Computed values

F-terminated Si(111) (one F per surface Si atom), etch step (*Si)SiF3 + HCl(g) → *SiH + SiClF3(g) (HCl breaking the last Si-Si back bond; once the site has reacted with 2 F2), 1.15 nm² cell by HSE06-D3(BJ)//r2SCAN+rVV10 (remark: an adsorbed atom starts beneath the surface; its k-points omit Γ, so the gap may be too wide; may include the relief of strain in an etched pit; other bonds change too; the product probably lies well above its usual form) => theoretical gap between the highest occupied and lowest unoccupied levels of the thin slab, surface states included, after the step and loss of any gaseous product 1.94 eV, E_HOMO of the reacted slab (E_vac = 0, any gas product removed) -7.21 eV, lowest unoccupied energy level of the slab relative to vacuum after the reaction step and removal of any gaseous product -5.27 eV
rutile TiO2 with 1 Ti replaced by La and 1 O by F in a supercell of 8 formula units, lowest arrangement found, stress-free, space group P1 by DFT (LDA) (remark: not checked against measurements; the rutile cell is partly reconstructed) => theoretical band-gap energy 2.67 eV
amorphous In-Ga-Zn oxide (In:Ga:Zn = 1:3:6), O atom (bonded to 1 In and 2 Zn; to 1 In and 3 Zn without the defect; 1.82 Å from the defect) at an O vacancy (charge +2; the missing O was bonded to 1 In and 2 Zn; nearest metals In at 2.1 Å, Zn at 2.3 Å, Zn at 3.0 Å, Ga at 3.3 Å and Zn at 3.4 Å) by DFT (r2SCAN) (remark: not checked against measurements; a learned potential made the glass; without the cell's charged background, about 0.2 eV higher per unit of positive charge; with the core hole its sign may differ) => initial-state oxygen 1s core-electron binding energy minus its mean value in the film without defects -0.10 eV, defect-induced initial-state shift in the O 1s binding energy of the same atom 0.27 eV
periclase (MgO), H-vacancy pair (H_{i}–v_{Mg}), in its lowest form at each charge by DD-r2SCAN (remark: not checked against measurements) => relaxation volume in charge state 0 2.2 Å³
2H-WSe2, Ir replacing W (Ir_{W}) by r2SCAN+rVV10 with HSE06 band edges (remark: a further charge may be stable) => highest stable charge state 1 e, lowest charge state that is stable -1 e
the gas-phase dissociative electron attachment e⁻ + AsH2(NCO) → AsH(NCO)⁻ + H by ωB97M-V//ωB97X-D3(BJ) (remark: not checked against measurements) => thermochemical threshold at 0 K 1.25 eV
reaction dmpd* → CH3C(CH)CHC(CH2)CH3* + H* on Ru(0001), dmpd: 2,4-dimethylpentadienyl by optB88-vdW//rev-vdW-DF2 (remark: not checked against measurements) => reaction energy for separately adsorbed reactants and products -0.41 eV
amorphous Si3N4 surface with 4.3 NH2 nm⁻² and 4.3 NH nm⁻², reaction [C4H7O2]* + Ru(EtCp)2 → EtCp* + [C4H7O2]Ru(EtCp) (Ru(EtCp)2 = bis(ethylcyclopentadienyl)ruthenium) at a full inhibitor layer of butanoic acid (bound by nPrCOOH + NH2* → C4H7O2* + NH3; 4.3 per nm²), 1.16 nm² cell by optB88-vdW//r2SCAN+rVV10 (remark: not checked against measurements; from a constrained structure, not a true saddle; its edge-sharing tetrahedra may be unusually reactive; one patch of a glass that a learned potential made; the slab has a lower form) => saddle-point energy relative to the isolated reactants 7.27 eV, activation energy from the adsorbed state 8.34 eV
amorphous Si2N2O, reaction Si-N + HF → Si-F + H-N of one molecule with one Si-N bond, at one 1.75 Å bond picked as typical, with the attacked Si bonded to 2 O and 2 N, and the leaving N to 3 Si at angles of 131° and 132° to the bond by r2SCAN on r2SCAN+rVV10 geometries (remark: not checked against measurements; a learned potential made the glass) => E(pre-reaction complex) − E(empty glass) − E(free molecule) -0.17 eV
cleavage of the SiCl2(SH)–Cl bond in gas-phase SiCl3(SH) by r2SCAN-D4//ωB97X-D3(BJ) (remark: not checked against measurements) => dissociation energy at 0 K 4.49 eV
two-atom system of uncharged La and W in free space, lowest electronic state found, relative to the separate atoms by scalar-relativistic LDA (remark: not checked against measurements; lacks spin-orbit coupling, which matters here) => two-body interaction energy at 1.1 Å separation 186.6 eV, two-body interaction energy at 1.2 Å separation 116.7 eV, two-body interaction energy at 1.3 Å separation 72.15 eV, two-body interaction energy at 1.4 Å separation 43.40 eV, two-body interaction energy at 1.5 Å separation 24.72 eV, two-body interaction energy at 1.6 Å separation 12.77 eV
cubic Y2O3 (Ia-3), vacancy of O next to a vacancy of O, charge +1, spin 1/2, about C2 symmetry, nucleus: O with 4 Y at 2.24 to 2.32 Å, 4.5 Å from the atom with the most spin, mean of 2 alike by DD-PBE0 on HSE06 geometries => ¹⁷O Fermi contact term -6.84 MHz, uniaxial hyperfine constant b of the oxygen-17 nucleus (A∥ = a + 2b) -1.69 MHz, oxygen-17 quadrupole coupling constant (QCC) -0.60 MHz, atomic spin population (Voronoi partitioning) 0.026 electrons
Ni1 Si1 (#62), vacancy-mediated Si self-diffusion jump, 3.16 Å jump with fractional vector -0.5, 0, 0.33 by DFT (r2SCAN) (remark: not checked against measurements) => saddle-point energy relative to the initial state 1.53 eV
amorphous SiO2 with 4.1 OH per nm², reaction O-H* + Hf(MeCp)2Me(OMe) → O-Hf(MeCp)2(OMe)* + CH4 (Hf(MeCp)2Me(OMe) = methoxo(methyl)bis(methylcyclopentadienyl)hafnium) at a full inhibitor layer of acetic acid (bound by AcOH + OH* → C2H3O2* + H2O; 3.4 per nm²), 1.45 nm² cell by ωB97M-V//r2SCAN+rVV10 (remark: not checked against measurements; a spectator ligand has slipped on or left its metal; one patch of a glass that a learned potential made; the slab has a lower form) => energy change of reaction from isolated reactants to adsorbed products -1.04 eV, reaction energy including product desorption, relative to the separated reactants -0.87 eV
gaseous Ge(dmamp)⁻, triplet, rearranged, anion of: (1-dimethylamino-2-methyl-2-propoxo)germanium by r2SCAN-D4//ωB97X-D3(BJ) => triplet-to-singlet electronic energy change 0.62 eV
thermal ALD of Ni2Si on Ni-terminated δ-Ni2Si(100) (axes b < a < c) from NiCp2, then SiH2Cl2, doses: 10 Pa for 2 s then 100 Pa for 10 s, with 5 s purges by a mean-field microkinetic model on optB88-vdW//rev-vdW-DF2 (worse than guessing on published processes) (remark: this model missed its lab check; the model has no sink for the precursor's carbon, so any that stays limits growth; some by-products' volatility is assumed; self-limited growth, off the film's composition, with solid C favoured) => net growth per cycle (GPC) of Ni at 400 °C 0.98 atoms/nm², net growth per cycle (GPC) of Si at 400 °C 1.9 atoms/nm²
1T-SnS2-monolayer-supported Cu6 cluster, unreacted with the surface by DFT (PBEsol) (remark: the same calculation in r2SCAN+rVV10 missed its lab check; a larger cell may hold a lower, longer shape; rests on an intact structure that is metastable against reacting with the surface; the flat form isn't level) => energy of the heaped or upright form less the flat-lying form -0.42 eV
aqueous C2F3O2⁻, singlet; ligand, in any protonation state: trifluoroacetate by B3LYP-D4/C-PCM with no outer waters => highest normal-mode frequency (harmonic) 1683 cm⁻¹
the gas-phase dissociative electron attachment e⁻ + SbOBr3 → SbOBr2⁻ + Br by PBE0-D3(BJ)//ωB97X-D3(BJ) (remark: not checked against measurements) => thermochemical threshold at 0 K -1.85 eV
amorphous Ta2O5 surface bearing 4.7 OH groups per nm², reaction BuPO3H2 → O2P(OH)Bu* + H* (by O-H scission; BuPO3H2 = butylphosphonic acid), 1.27 nm² cell, gas at 10 Pa by transition-state theory on rev-vdW-DF2//r2SCAN+rVV10 (remark: this method missed its lab check on sticking probabilities; one patch of a glass that a learned potential made; the slab has a lower form; with estimated vibrations) => log10 of the rate constant from the adsorbed state in s⁻¹ at 250 °C 11.2
dissociative attachment process e + InH2(OH) → H⁻ + InH(OH) in the gas phase by PBE0-D3(BJ)//ωB97X-D3(BJ) (remark: not checked against measurements) => thermochemical threshold at 0 K 2.22 eV
reaction of adsorbed BH3 with adsorbed Cl to give adsorbed BH2 and adsorbed HCl on Rh(111) pre-covered with 4.0 Cl atoms per nm², 1.01 nm² cell by rev-vdW-DF2 (remark: this method missed its lab check on clean surfaces' barriers; an adsorbed state may be short-lived; only an estimate, as no saddle converged) => reverse activation barrier from the separately adsorbed products 0.00 eV
B2 Co3 Hf1 (#191), r2SCAN structure by r2SCAN with spin–orbit coupling + Boltzmann transport with a constant mean free path (remark: the same calculation in r2SCAN missed its lab check; the lattice has imaginary phonons at 295 K in one or more functionals; so anisotropic that a polycrystal's value can lie far from the mean) => ordinary Hall effect (OHE) coefficient in a weak a-axis magnetic field at 295 K (negative for electrons) 0.878 ×10⁻¹⁰ m³/C, low-field ordinary Hall coefficient RH at 295 K for B ∥ c 0.610 ×10⁻¹⁰ m³/C, direction-averaged initial slope dρ_H/dB of the ordinary Hall resistivity at 295 K (negative if electron-like) 0.789 ×10⁻¹⁰ m³/C
amorphous In-Ga-Zn-O (In:Ga:Zn = 1:2:1), O atom (bonded to 1 In, 1 Ga and 1 Zn; 2.75 Å from the defect) at interstitial H (charge +1; as a hydroxyl; nearest metals Zn at 2.4 Å, Ga at 2.4 Å, In at 2.4 Å, Ga at 2.8 Å and In at 2.8 Å) by LAK on r2SCAN geometries (remark: such values missed their lab check; a learned potential made the glass) => NQCC C_Q for ¹⁷O 5.19 MHz